Relaxed structures from a DFT study of these cases:
- N on Si's site with added H near the interface of HfO2 on Si(001)
- N on Si's site near the interface of HfO2 on Si(001)

They can include metastable forms and reference structures, such as a clean host or a free molecule. Learned potentials proposed many of the starting structures, and made any amorphous part.

A periodic cell (H5Hf39NO90Si103, charge +2), relaxed in HSE06:
238
Lattice="10.8885 0 0 0 10.8885 0 -0.3885 -0.5417 31.6355" pbc="T T T"
O 1.412 9.441 0.197
O 6.58 9.705 0.216
O 1.187 4.186 0.393
Si 0.204 10.526 0.402
Si 7.67 8.475 0.458
Si 5.506 -0.002 0.605
Si 2.414 3.124 0.597
Si 10.873 5.256 0.676
Si 2.482 8.337 0.746
Si 5.901 5 0.759
Si 7.533 3.24 0.855
Si 1.246 1.371 1.718
Si 9.387 9.538 1.734
Si 6.723 6.857 1.948
Si 6.641 1.451 2.039
Si 4.028 4.149 1.955
Si 9.337 4.132 2.044
Si 1.195 6.824 1.958
Si 3.986 9.643 1.959
Si 8.098 0.027 3.195
Si 2.589 0.15 3.241
Si 10.758 2.658 3.191
Si 10.689 8.216 3.209
Si 2.625 5.502 3.266
Si 5.304 8.189 3.269
Si 5.248 2.754 3.384
Si 8.03 5.531 3.406
Si 1.256 4.061 4.535
Si 1.157 9.64 4.512
Si 9.391 1.379 4.602
Si 3.927 6.85 4.644
Si 6.688 9.578 4.56
Si 3.894 1.445 4.742
Si 6.591 4.145 4.721
Si 9.406 6.939 4.687
Si 10.741 5.357 5.9
Si 2.559 8.284 5.866
Si 5.303 0.003 5.953
Si 10.721 0.031 5.963
Si 8.011 2.729 5.96
Si 7.987 8.241 5.992
Si 2.53 2.825 6.092
Si 5.198 5.499 6.103
Si 0.846 7.144 6.925
Si 1.198 1.36 7.323
Si 6.632 1.381 7.317
Si 9.383 4.074 7.314
Si 6.666 6.837 7.326
Si 3.929 9.531 7.306
Si 9.317 9.617 7.321
Si 3.844 4.169 7.596
H 2.216 5.75 8.38
Si 2.583 0.003 8.64
Si 8.029 5.446 8.635
Si 7.971 0.034 8.719
Si 5.295 2.706 8.738
Si -0.065 2.783 8.661
Si 5.203 8.069 8.652
Si 10.656 8.211 8.673
N 2.823 5.166 8.968
Si 3.941 1.288 10.047
Si 9.438 1.39 10.028
Si 1.449 4.115 9.986
Si 6.726 4.065 10.008
Si 3.877 6.536 9.971
Si 9.39 6.747 10.019
Si 6.594 9.448 10.033
Si 1.256 9.497 9.971
Si -0.097 -0.026 11.326
Si -0.04 5.427 11.335
Si 2.562 8.042 11.288
Si 5.266 -0.075 11.402
Si 2.622 2.656 11.411
Si 8.076 2.734 11.365
Si 5.334 5.337 11.383
Si 7.974 8.071 11.354
Si 6.617 1.41 12.623
Si 9.373 9.487 12.569
Si 9.458 4.05 12.74
Si 1.265 6.763 12.741
Si 3.905 9.402 12.729
Si 1.216 1.308 12.771
Si 3.983 4.001 12.756
Si 6.643 6.717 12.784
Si 8.008 0.022 13.799
Si 10.696 8.139 13.942
Si 2.566 -0.084 14.133
Si -0.094 2.705 14.15
Si 5.313 2.659 14.137
Si 8.044 5.348 14.147
Si 2.67 5.391 14.085
Si 5.235 8.049 14.123
Si 6.688 9.571 15.126
Si 9.262 1.301 15.275
Si 9.476 6.753 15.382
Si 1.133 9.399 15.4
Si 3.975 1.258 15.518
Si 1.331 4.07 15.491
Si 6.64 4.007 15.572
Si 3.941 6.695 15.616
Si 8.109 8.319 16.413
Si 10.333 10.573 16.534
Si 1.995 7.591 16.618
Si 5.553 -0.042 16.723
Si 0.342 5.842 16.683
Si 7.7 2.266 16.756
Si 2.921 2.92 16.849
Si 5.161 5.172 17.068
O 9.183 9.459 17.156
O 6.641 1.088 17.261
O 6.968 7.638 17.297
O 4.054 3.974 17.474
O 4.992 9.881 17.93
O 10.586 0.394 17.989
H 8.398 2.788 17.952
H 2.189 8.025 18.017
O 2.346 2.279 18.228
O -0.033 5.389 18.177
O 5.728 5.724 18.492
Hf 5.966 7.973 19.022
Hf 9.224 10.201 19.28
Hf 0.995 1.371 19.434
O 7.715 8.949 19.383
O 3.895 7.859 19.544
O 1.661 10.266 19.508
Hf 3.662 9.969 19.688
O 10.57 2.808 19.752
O 8.572 6.119 19.831
O 8.075 0.856 19.857
O 4.324 1.027 19.93
Hf 10.103 4.826 19.932
O 5.965 2.982 20.018
Hf 3.944 3.136 20.222
O 10.101 8.717 20.277
Hf 6.821 4.921 20.437
O 2.474 4.525 20.468
O 8.499 3.745 20.621
O 5.477 9.682 20.588
O 10.481 0.351 20.745
O 6.511 7.092 20.717
Hf 6.24 0.844 20.76
O 2.085 1.948 21.037
O 4.803 5.024 21.038
Hf 3.316 6.578 21.111
Hf 8.377 7.816 21.148
Hf 9.196 1.979 21.347
Hf 0.836 9.542 21.447
O 0.323 5.246 21.512
O 1.498 7.612 21.558
O 2.923 10.047 21.607
O 7.588 9.872 21.875
O 7.302 1.901 22.156
O 4.044 2.841 22.237
Hf 1.632 3.779 22.259
O 4.399 7.635 22.291
O 9.113 6.322 22.402
O -0.242 2.786 22.531
O 6.884 4.918 22.477
O 5.23 0.429 22.622
Hf 3.187 0.84 22.716
Hf 5.677 9.069 22.727
O 10.15 8.704 22.816
O 3.018 5.399 22.911
Hf 0.132 6.733 22.977
Hf 5.006 4.497 23.211
O 7.397 7.94 23.23
O 1.044 -0.301 23.253
O 9.206 0.735 23.38
O 2.012 2.219 23.644
Hf 8.594 9.726 23.694
O 0.834 5.009 24.032
Hf 7.808 5.987 24.003
Hf 0.188 1.444 24.064
Hf 6.764 1.472 24.067
O 1.603 7.682 24.327
O 6.005 3.235 24.386
O 6.639 10.336 24.432
O 3.284 -0.287 24.459
O 5.702 5.966 24.496
O 4.953 8.545 24.724
O 9.9 6.622 24.821
Hf 2.588 5.94 24.917
O 3.648 4.195 25.068
O 8.515 4.395 25.194
Hf 1.625 9.549 25.198
O 0.21 2.82 25.522
O 5.096 1.327 25.56
O 7.966 1.491 25.748
Hf 10.474 4.76 25.742
O 8.834 9.579 25.684
O 0.719 0.374 25.774
O 7.614 7 25.849
Hf 4.802 10.25 25.824
Hf 5.635 7.216 26.087
Hf 4.336 2.959 26.407
O 1.376 5.577 26.509
O 3.618 6.765 26.483
Hf 9.385 7.738 26.544
O 0.319 8.691 26.707
O 3.061 9.405 26.699
Hf 7.751 3.277 26.826
O 5.884 4.163 26.901
O 6.19 9.163 27.024
Hf 7.998 -0.131 27.272
Hf 0.452 1.797 27.337
O 2.469 2.663 27.343
O 9.736 3.353 27.34
O 9.883 5.957 27.497
O 4.452 0.307 27.915
O 9.81 0.45 27.852
O 7.097 1.702 28.004
Hf 2.237 6.568 28.071
O 6.021 6.726 28.138
O 8.879 8.858 28.201
O 1.412 0.165 28.526
Hf 3.064 9.853 28.631
O 7.787 4.329 28.721
O 3.615 5.263 28.722
Hf -0.109 9.681 28.671
O 4.692 2.933 28.78
Hf 5.798 4.861 28.881
O 1.635 8.377 28.939
Hf 10.026 4.58 29.008
O 6.951 -0.447 29.131
O 0.482 2.926 29.086
Hf 6.39 8.491 29.133
Hf 5.614 1.133 29.245
Hf 2.455 3.577 29.163
O 1.142 5.3 29.182
O 4.465 8.679 29.424
O 10.23 10.224 30.526
O 7.453 7.468 30.565
O 2.724 2.455 30.789
O 5.425 4.852 30.838
O 4.721 0.273 30.893
O 9.759 5.082 30.931
H 7.431 2.315 31.054
H 2.787 7.12 31.254

A periodic cell (H5Hf39NO90Si103, charge +1, net moment 1 μB), relaxed in HSE06:
238
Lattice="10.8885 0 0 0 10.8885 0 -0.3885 -0.5417 31.6355" pbc="T T T"
O 6.613 9.683 0.13
O 1.468 9.449 0.184
O 1.256 4.193 0.343
Si 7.726 8.466 0.438
Si 0.25 10.521 0.418
Si 2.46 3.107 0.589
Si 5.55 10.866 0.584
Si 0.044 5.242 0.671
Si 2.527 8.334 0.742
Si 7.567 3.244 0.832
Si 5.941 5.015 0.761
Si 1.293 1.361 1.732
Si 9.438 9.522 1.744
Si 4.068 4.151 1.936
Si 6.809 6.852 1.937
Si 4.039 9.642 1.947
Si 6.689 1.438 2.009
Si 9.396 4.108 2.012
Si 1.241 6.821 1.954
Si 8.153 0.033 3.185
Si 10.8 2.653 3.197
Si 5.39 8.211 3.235
Si 10.74 8.194 3.232
Si 2.628 0.114 3.262
Si 2.675 5.502 3.263
Si 5.296 2.752 3.35
Si 8.156 5.547 3.384
Si 1.279 4.076 4.535
Si 9.451 1.355 4.615
Si 6.701 4.135 4.634
Si 4.012 6.883 4.59
Si 1.236 9.572 4.564
Si 6.767 9.58 4.559
Si 3.943 1.455 4.72
Si 9.535 6.866 4.736
Si 5.372 0.043 5.922
Si 8.07 2.742 5.944
Si 2.646 8.224 5.92
Si 10.791 0.006 5.974
Si 0.035 5.422 6.015
Si 5.348 5.537 5.962
Si 8.099 8.232 5.962
Si 2.572 2.854 6.057
Si 1.234 1.388 7.324
Si 6.661 1.418 7.315
Si 9.441 4.095 7.292
Si 6.738 6.866 7.287
Si 3.993 9.583 7.259
Si 3.895 4.359 7.387
Si 1.507 6.747 7.369
Si 9.459 9.516 7.351
N 2.878 5.735 8.388
Si 2.599 0.003 8.623
Si 8.059 5.452 8.616
Si 5.302 8.171 8.588
Si 7.991 -0.034 8.677
Si 10.684 2.658 8.657
Si 5.239 2.807 8.678
Si -0.044 8.076 8.681
H 2.262 5.131 8.979
Si 3.88 6.72 9.759
Si 9.339 1.321 10.03
Si 3.907 1.351 10.007
Si 6.698 4.101 9.972
Si 9.397 6.759 10.021
Si 1.243 9.529 9.983
Si 6.604 9.486 10.025
Si 0.975 3.824 10.265
Si 2.551 8.063 11.247
Si -0.139 -0.028 11.333
Si 8.009 2.736 11.345
Si 5.222 5.378 11.253
Si 7.948 8.076 11.338
Si 5.226 -0.04 11.363
Si 2.541 2.603 11.451
Si 10.667 5.399 11.463
Si 6.572 1.413 12.617
Si 9.343 9.476 12.574
Si 3.923 4.025 12.693
Si 6.557 6.713 12.723
Si 1.243 6.75 12.699
Si 3.872 9.416 12.709
Si 1.167 1.262 12.818
Si 9.318 4.027 12.82
Si 7.973 0.024 13.792
Si 10.679 8.124 13.928
Si 5.251 2.68 14.101
Si 2.63 5.391 14.065
Si 5.195 8.057 14.101
Si 2.525 -0.117 14.157
Si -0.15 2.693 14.161
Si 7.916 5.35 14.166
Si 6.654 9.568 15.119
Si 9.217 1.291 15.29
Si 9.424 6.743 15.352
Si 1.094 9.374 15.418
Si 3.936 1.266 15.504
Si 1.289 4.066 15.473
Si 6.553 4.001 15.585
Si 3.895 6.693 15.602
Si 8.081 8.318 16.403
Si 10.298 10.564 16.539
Si 1.944 7.562 16.624
Si 5.516 -0.039 16.712
Si 0.285 5.824 16.665
Si 7.648 2.268 16.753
Si 2.875 2.921 16.84
Si 5.098 5.171 17.076
O 9.15 9.451 17.167
O 6.6 1.084 17.272
O 6.949 7.635 17.3
O 3.986 3.981 17.508
H 8.336 2.808 17.948
O 4.958 9.882 17.926
O 10.556 0.385 17.997
H 2.14 7.971 18.032
O 2.292 2.263 18.208
O -0.087 5.371 18.164
O 5.682 5.731 18.495
Hf 5.941 7.976 19.013
Hf 9.196 10.201 19.286
Hf 0.967 1.37 19.434
O 7.687 8.951 19.388
O 1.64 10.268 19.517
O 3.873 7.873 19.551
Hf 3.645 9.982 19.688
O 10.544 2.809 19.76
O 8.547 6.122 19.838
O 8.053 0.863 19.863
O 4.301 1.042 19.925
Hf 10.078 4.828 19.932
O 5.943 2.991 20.024
Hf 3.92 3.15 20.221
O 10.075 8.721 20.291
Hf 6.798 4.929 20.438
O 2.454 4.541 20.47
O 8.476 3.75 20.625
O 5.457 9.701 20.591
O 6.483 7.097 20.713
O 10.457 0.352 20.753
Hf 6.217 0.863 20.76
O 2.065 1.962 21.033
O 4.784 5.034 21.043
Hf 3.303 6.593 21.116
Hf 8.346 7.82 21.151
Hf 9.179 1.984 21.351
O 0.302 5.255 21.513
Hf 0.82 9.553 21.453
O 1.483 7.622 21.56
O 2.908 10.059 21.61
O 7.575 9.875 21.877
O 7.286 1.91 22.161
O 4.022 2.856 22.237
Hf 1.616 3.792 22.261
O 4.384 7.651 22.3
O 9.1 6.338 22.409
O -0.26 2.797 22.535
O 6.869 4.932 22.479
O 5.213 0.444 22.624
Hf 3.168 0.851 22.72
Hf 5.661 9.088 22.735
O 10.149 8.719 22.833
O 3.005 5.412 22.915
Hf 0.12 6.744 22.98
Hf 4.991 4.512 23.216
O 7.38 7.949 23.232
O 1.04 -0.281 23.254
O 9.194 0.743 23.382
O 1.996 2.235 23.645
Hf 8.583 9.733 23.697
O 0.827 5.023 24.034
Hf 7.797 5.996 24.011
Hf 0.175 1.458 24.069
Hf 6.757 1.483 24.075
O 1.6 7.697 24.328
O 5.984 3.243 24.382
O 6.628 10.348 24.429
O 3.28 -0.269 24.466
O 5.695 5.979 24.503
O 4.946 8.56 24.735
O 9.895 6.634 24.825
Hf 2.583 5.959 24.922
O 3.641 4.212 25.074
O 8.512 4.405 25.197
Hf 1.621 9.562 25.208
O 0.21 2.834 25.524
O 5.099 1.339 25.578
O 7.964 1.505 25.747
Hf 10.472 4.775 25.748
O 8.825 9.591 25.685
O 0.712 0.388 25.774
Hf 4.795 10.263 25.84
O 7.612 7.014 25.851
Hf 5.636 7.234 26.101
Hf 4.341 2.979 26.415
O 1.374 5.598 26.512
O 3.618 6.779 26.487
Hf 9.386 7.753 26.55
O 0.316 8.706 26.7
O 3.055 9.425 26.709
Hf 7.757 3.289 26.838
O 5.894 4.182 26.896
O 6.187 9.176 27.032
Hf 7.998 -0.122 27.28
Hf 0.455 1.81 27.343
O 2.472 2.677 27.349
O 9.743 3.368 27.342
O 9.881 5.973 27.5
O 4.456 0.313 27.927
O 9.81 0.466 27.858
O 7.106 1.712 28.009
Hf 2.246 6.58 28.081
O 6.029 6.746 28.148
O 8.884 8.877 28.202
O 1.413 0.18 28.525
Hf 3.068 9.866 28.65
O 7.794 4.34 28.723
O 3.622 5.268 28.724
Hf -0.107 9.696 28.684
O 4.702 2.946 28.765
Hf 5.804 4.878 28.887
O 1.631 8.39 28.933
Hf 10.033 4.594 29.017
O 6.954 -0.435 29.131
O 0.485 2.936 29.089
Hf 2.458 3.581 29.175
O 1.148 5.31 29.177
Hf 6.392 8.504 29.17
Hf 5.619 1.15 29.254
O 4.452 8.663 29.415
O 7.512 7.458 30.539
O 10.259 10.22 30.54
O 2.756 2.422 30.767
O 5.448 4.862 30.833
O 4.735 0.255 30.876
O 9.797 5.086 30.935
H 7.431 2.322 31.02
H 2.824 7.122 31.24

A periodic cell (H5Hf39NO90Si103, charge +1, net moment 1 μB), relaxed in HSE06:
238
Lattice="10.8885 0 0 0 10.8885 0 -0.3885 -0.5417 31.6355" pbc="T T T"
O 6.533 9.667 0.105
O 1.367 9.421 0.198
O 1.166 4.187 0.359
Si 7.643 8.453 0.442
Si 0.173 10.522 0.412
Si 5.445 10.833 0.547
Si 2.387 3.121 0.59
Si 5.845 4.998 0.748
Si 10.851 5.247 0.678
Si 7.477 3.231 0.825
Si 2.435 8.314 0.753
Si 1.219 1.373 1.709
Si 9.349 9.527 1.727
Si 6.669 6.847 1.916
Si 6.585 1.419 1.981
Si 3.988 4.138 1.961
Si 9.296 4.114 2.014
Si 1.157 6.808 1.977
Si 3.948 9.62 1.951
Si 8.054 0.022 3.172
Si 2.551 0.138 3.229
Si 10.731 2.661 3.187
Si 10.643 8.201 3.215
Si 2.596 5.49 3.284
Si 5.275 8.177 3.264
Si 5.219 2.725 3.365
Si 7.983 5.533 3.359
Si 1.148 9.615 4.505
Si 9.366 1.363 4.585
Si 1.214 4.066 4.559
Si 6.669 9.562 4.553
Si 3.871 1.423 4.731
Si 6.574 4.125 4.689
Si 3.904 6.847 4.654
Si 9.356 6.877 4.653
Si 5.29 -0.007 5.948
Si 10.702 0.012 5.947
Si 8.006 2.732 5.947
Si 10.716 5.425 5.889
Si 2.523 8.272 5.872
Si 7.982 8.22 5.97
Si 2.517 2.815 6.085
Si 5.187 5.476 6.09
Si 1.004 7.017 7.097
Si 1.187 1.34 7.311
Si 6.63 1.374 7.303
Si 9.401 4.078 7.288
Si 6.661 6.818 7.312
Si 3.921 9.507 7.288
Si 9.32 9.58 7.319
Si 3.842 4.147 7.598
H 2.237 5.741 8.392
Si 2.576 -0.02 8.631
Si -0.065 2.777 8.648
Si 8.037 5.434 8.623
Si 5.196 8.048 8.642
Si 7.97 0.018 8.693
Si 5.295 2.691 8.733
Si 10.665 8.202 8.662
N 2.846 5.13 8.986
Si 3.939 1.269 10.034
Si 9.439 1.375 10.01
Si 1.462 4.099 9.976
Si 6.732 4.054 9.998
Si 3.882 6.51 9.966
Si 9.4 6.744 10.009
Si 6.595 9.432 10.015
Si 1.246 9.48 9.973
Si -0.094 -0.031 11.322
Si -0.033 5.412 11.321
Si 2.569 8.027 11.277
Si 7.978 8.06 11.343
Si 5.27 -0.091 11.389
Si 2.628 2.64 11.405
Si 8.081 2.72 11.354
Si 5.343 5.323 11.38
Si 6.62 1.398 12.614
Si 9.374 9.479 12.56
Si 9.464 4.04 12.73
Si 1.268 6.752 12.731
Si 3.908 9.389 12.721
Si 1.219 1.3 12.768
Si 3.988 3.987 12.751
Si 6.649 6.708 12.777
Si 8.012 0.013 13.794
Si 10.701 8.132 13.933
Si 2.571 -0.094 14.127
Si 5.318 2.648 14.133
Si -0.088 2.699 14.146
Si 8.052 5.34 14.14
Si 2.674 5.381 14.078
Si 5.242 8.041 14.119
Si 6.695 9.562 15.126
Si 9.268 1.293 15.271
Si 9.484 6.746 15.377
Si 1.138 9.391 15.396
Si 3.98 1.248 15.517
Si 1.336 4.064 15.491
Si 6.646 4 15.567
Si 3.946 6.685 15.61
Si 8.123 8.315 16.411
Si 10.343 10.569 16.535
Si 2.002 7.584 16.614
Si 5.563 -0.047 16.723
Si 7.707 2.26 16.75
Si 0.349 5.837 16.682
Si 2.929 2.915 16.847
Si 5.168 5.167 17.066
O 9.193 9.457 17.164
O 6.649 1.083 17.265
O 6.989 7.636 17.308
O 4.063 3.967 17.481
H 8.402 2.786 17.947
O 5.007 9.879 17.941
O 10.598 0.392 17.992
H 2.196 8.018 18.014
O 2.352 2.279 18.23
O -0.027 5.393 18.182
O 5.734 5.723 18.493
Hf 5.975 7.978 19.018
Hf 9.232 10.208 19.283
Hf 1.004 1.377 19.437
O 7.719 8.96 19.392
O 1.673 10.274 19.52
O 3.905 7.869 19.554
Hf 3.676 9.979 19.697
O 10.579 2.816 19.759
O 8.584 6.127 19.842
O 8.085 0.865 19.865
O 4.337 1.037 19.934
Hf 10.115 4.834 19.938
O 5.974 2.991 20.033
Hf 3.952 3.145 20.229
O 10.105 8.728 20.29
Hf 6.829 4.929 20.442
O 2.483 4.536 20.475
O 8.51 3.754 20.628
O 5.484 9.694 20.603
O 10.489 0.359 20.75
O 6.518 7.096 20.714
Hf 6.252 0.851 20.77
O 2.093 1.957 21.043
O 4.812 5.035 21.045
Hf 3.329 6.593 21.122
Hf 8.377 7.826 21.154
Hf 9.208 1.987 21.355
O 0.333 5.26 21.52
Hf 0.848 9.557 21.458
O 1.51 7.626 21.565
O 2.937 10.057 21.617
O 7.594 9.89 21.884
O 7.315 1.909 22.167
O 4.045 2.859 22.245
Hf 1.645 3.793 22.267
O 4.414 7.647 22.304
O 9.125 6.342 22.412
O -0.231 2.799 22.536
O 6.895 4.934 22.483
O 5.236 0.447 22.633
Hf 3.19 0.851 22.729
Hf 5.683 9.09 22.745
O 10.168 8.723 22.832
O 3.027 5.415 22.92
Hf 0.144 6.749 22.986
Hf 5.016 4.515 23.22
O 7.404 7.954 23.23
O 1.065 -0.274 23.254
O 9.224 0.745 23.386
O 2.022 2.238 23.655
Hf 8.604 9.74 23.702
O 0.846 5.026 24.042
Hf 7.821 6.002 24.012
Hf 0.199 1.461 24.074
Hf 6.769 1.483 24.077
O 1.617 7.703 24.334
O 6.009 3.246 24.385
O 6.65 10.347 24.436
O 3.295 -0.273 24.473
O 5.716 5.982 24.506
O 4.96 8.566 24.741
O 9.913 6.637 24.829
Hf 2.6 5.962 24.93
O 3.66 4.217 25.082
O 8.527 4.41 25.205
Hf 1.639 9.564 25.226
O 0.222 2.838 25.53
O 5.103 1.341 25.573
O 8.845 9.596 25.691
O 0.726 0.39 25.781
O 7.972 1.502 25.754
Hf 10.487 4.78 25.754
O 7.629 7.025 25.847
Hf 4.801 10.266 25.853
Hf 5.652 7.236 26.099
Hf 4.344 2.975 26.421
O 1.389 5.611 26.522
O 3.631 6.798 26.485
Hf 9.399 7.758 26.555
O 0.333 8.703 26.713
O 3.061 9.447 26.735
Hf 7.766 3.284 26.837
O 5.901 4.171 26.903
O 6.205 9.179 27.037
Hf 8.004 -0.128 27.289
Hf 0.46 1.813 27.349
O 9.749 3.372 27.346
O 2.477 2.679 27.351
O 9.887 5.975 27.503
O 4.476 0.315 27.927
O 9.816 0.47 27.857
O 7.105 1.705 28.014
Hf 2.265 6.606 28.086
O 6.055 6.735 28.136
O 8.891 8.88 28.206
O 1.418 0.193 28.539
O 7.798 4.333 28.727
O 3.632 5.274 28.699
Hf -0.095 9.704 28.689
Hf 3.086 9.889 28.691
O 4.702 2.939 28.772
Hf 5.814 4.873 28.884
Hf 10.043 4.603 29.019
O 1.637 8.415 28.956
O 0.493 2.953 29.089
O 6.948 -0.441 29.152
Hf 2.465 3.601 29.171
O 1.16 5.331 29.183
Hf 6.382 8.494 29.164
Hf 5.624 1.149 29.265
O 4.434 8.598 29.369
O 10.221 10.24 30.527
O 7.462 7.434 30.551
O 4.61 0.174 30.808
O 2.727 2.47 30.787
O 5.378 4.836 30.817
O 9.756 5.105 30.926
H 7.335 2.313 31.006
H 2.732 7.1 31.252

A periodic cell (H5Hf39NO90Si103), relaxed in HSE06:
238
Lattice="10.8885 0 0 0 10.8885 0 -0.3885 -0.5417 31.6355" pbc="T T T"
O 6.443 9.616 0.013
O 1.304 9.405 0.203
O 1.133 4.188 0.333
Si 7.594 8.438 0.424
Si 0.133 10.535 0.414
Si 5.336 10.77 0.473
Si 2.361 3.133 0.582
Si 5.793 5.007 0.743
Si 10.822 5.247 0.678
Si 7.415 3.228 0.803
Si 2.37 8.299 0.761
Si 1.192 1.385 1.697
Si 9.289 9.538 1.702
Si 6.495 1.393 1.904
Si 6.624 6.845 1.911
Si 3.942 4.148 1.968
Si 9.25 4.107 1.992
Si 1.107 6.798 1.996
Si 3.888 9.6 1.954
Si 7.982 0.027 3.138
Si 2.514 0.154 3.224
Si 10.698 2.669 3.178
Si 10.581 8.211 3.2
Si 5.176 2.71 3.345
Si 2.554 5.49 3.303
Si 7.934 5.524 3.348
Si 5.229 8.167 3.264
Si 1.1 9.633 4.474
Si 6.621 9.562 4.541
Si 9.313 1.369 4.555
Si 1.171 4.069 4.577
Si 9.302 6.87 4.633
Si 3.833 1.432 4.743
Si 6.523 4.116 4.688
Si 3.86 6.85 4.671
Si 2.459 8.301 5.837
Si 5.256 -0.011 5.95
Si 10.655 0.022 5.925
Si 7.979 2.735 5.943
Si 10.676 5.462 5.876
Si 7.935 8.216 5.956
Si 2.497 2.837 6.112
Si 5.124 5.452 6.113
Si 1.031 6.991 7.123
Si 1.157 1.335 7.297
Si 6.625 1.351 7.299
Si 9.395 4.079 7.278
Si 6.628 6.801 7.301
Si 3.887 9.484 7.277
Si 9.287 9.575 7.3
Si 3.789 4.16 7.7
H 1.954 6.238 7.99
Si 2.554 -0.031 8.621
Si 8.018 5.421 8.615
Si 5.14 7.995 8.642
Si 10.633 8.21 8.624
Si 7.958 0 8.689
Si 5.292 2.666 8.71
Si -0.047 2.799 8.651
N 2.989 4.952 9.135
Si 1.561 4.121 9.935
Si 3.831 6.381 9.929
Si 3.928 1.256 10.026
Si 9.446 1.37 9.993
Si 6.718 4.035 9.994
Si 9.401 6.734 9.987
Si 6.569 9.396 9.995
Si 1.23 9.453 9.957
Si 2.569 7.976 11.235
Si -0.094 -0.047 11.313
Si 8.082 2.705 11.342
Si -0.005 5.392 11.276
Si 7.973 8.039 11.329
Si 5.26 -0.115 11.374
Si 2.606 2.614 11.407
Si 5.347 5.322 11.385
Si 9.37 9.462 12.546
Si 6.618 1.377 12.6
Si 3.989 3.964 12.735
Si 9.487 4.027 12.703
Si 1.265 6.736 12.715
Si 3.904 9.348 12.694
Si 1.227 1.266 12.773
Si 6.666 6.683 12.778
Si 8.013 -0.003 13.786
Si 10.704 8.117 13.922
Si 2.58 -0.13 14.121
Si 5.32 2.631 14.124
Si -0.078 2.68 14.136
Si 8.076 5.32 14.131
Si 2.677 5.363 14.064
Si 5.25 8.019 14.107
Si 6.699 9.545 15.122
Si 9.275 1.277 15.262
Si 9.498 6.731 15.375
Si 1.143 9.37 15.394
Si 3.987 1.226 15.513
Si 1.345 4.048 15.487
Si 6.657 3.983 15.555
Si 3.952 6.665 15.6
Si 8.138 8.305 16.405
Si 10.354 10.56 16.532
Si 2.012 7.565 16.612
Si 5.575 -0.06 16.721
Si 7.716 2.247 16.739
Si 0.361 5.821 16.682
Si 2.944 2.902 16.843
Si 5.181 5.153 17.06
O 9.201 9.451 17.17
O 6.661 1.07 17.27
O 7.012 7.627 17.316
O 4.081 3.949 17.49
H 8.412 2.773 17.937
O 10.611 0.385 17.995
H 2.208 8.001 18.012
O 5.029 9.869 17.953
O 2.365 2.279 18.237
O -0.017 5.387 18.19
O 5.746 5.714 18.492
Hf 5.989 7.975 19.008
Hf 9.241 10.21 19.285
Hf 1.015 1.379 19.435
O 7.727 8.963 19.4
O 1.693 10.281 19.532
O 3.924 7.877 19.565
Hf 3.698 9.987 19.704
O 10.592 2.818 19.768
O 8.098 0.87 19.878
O 4.351 1.047 19.938
Hf 10.133 4.838 19.945
O 8.6 6.13 19.855
O 5.987 2.995 20.052
Hf 3.96 3.153 20.224
O 10.114 8.737 20.303
Hf 6.844 4.934 20.446
O 2.499 4.549 20.48
O 8.524 3.757 20.638
O 5.499 9.711 20.623
O 6.529 7.096 20.711
O 10.503 0.364 20.754
Hf 6.265 0.868 20.782
O 2.105 1.966 21.046
O 4.827 5.046 21.051
Hf 3.351 6.609 21.131
Hf 8.383 7.833 21.158
Hf 9.227 1.991 21.364
O 0.351 5.27 21.531
Hf 0.866 9.572 21.468
O 1.529 7.639 21.573
O 2.957 10.064 21.626
O 7.617 9.896 21.891
O 7.334 1.915 22.187
O 4.047 2.878 22.247
Hf 1.668 3.806 22.274
O 4.437 7.658 22.319
O 9.147 6.356 22.423
O -0.211 2.811 22.543
O 6.911 4.939 22.494
O 5.246 0.466 22.646
Hf 3.197 0.859 22.738
O 10.199 8.739 22.85
Hf 5.702 9.111 22.758
O 3.043 5.434 22.928
Hf 0.167 6.765 22.994
Hf 5.026 4.532 23.223
O 7.419 7.96 23.23
O 1.094 -0.241 23.252
O 9.252 0.752 23.394
O 2.043 2.257 23.668
Hf 8.625 9.752 23.709
Hf 7.846 6.011 24.02
Hf 0.219 1.479 24.084
Hf 6.777 1.487 24.096
O 0.869 5.045 24.057
O 1.64 7.73 24.345
O 5.982 3.244 24.399
O 6.681 10.355 24.429
O 3.313 -0.26 24.489
O 5.745 5.99 24.517
O 9.94 6.653 24.841
O 4.981 8.587 24.759
Hf 2.617 5.992 24.945
O 3.675 4.249 25.09
O 8.55 4.423 25.225
Hf 1.666 9.581 25.262
O 0.249 2.859 25.541
O 5.127 1.336 25.601
O 8.867 9.614 25.702
O 0.744 0.408 25.789
O 7.987 1.514 25.767
Hf 10.519 4.804 25.771
O 7.661 7.052 25.839
Hf 4.792 10.272 25.895
Hf 5.685 7.252 26.102
Hf 4.381 2.998 26.406
O 1.417 5.662 26.545
O 3.661 6.836 26.485
Hf 9.424 7.777 26.568
O 0.356 8.719 26.729
O 3.062 9.497 26.785
Hf 7.807 3.288 26.861
O 5.941 4.172 26.913
O 6.231 9.191 27.052
Hf 8.025 -0.134 27.311
Hf 0.492 1.832 27.36
O 2.518 2.697 27.351
O 9.786 3.394 27.362
O 9.905 5.996 27.514
O 4.511 0.316 27.949
O 9.835 0.498 27.859
O 7.119 1.696 28.032
Hf 2.335 6.667 28.112
O 6.117 6.729 28.124
O 8.919 8.907 28.213
O 1.441 0.225 28.554
O 7.828 4.326 28.745
O 3.679 5.288 28.674
Hf -0.064 9.731 28.702
O 4.737 2.943 28.788
Hf 3.125 9.937 28.798
Hf 5.853 4.88 28.896
Hf 10.097 4.634 29.03
O 1.648 8.465 28.994
O 0.538 2.987 29.088
O 6.945 -0.45 29.187
Hf 2.509 3.63 29.167
O 1.211 5.372 29.189
Hf 6.355 8.484 29.178
Hf 5.652 1.159 29.284
O 4.383 8.465 29.264
O 7.446 7.408 30.538
O 10.215 10.277 30.522
O 4.439 0.015 30.677
O 2.741 2.498 30.791
O 5.349 4.856 30.811
O 9.758 5.14 30.919
H 7.248 2.326 30.965
H 2.672 7.093 31.257
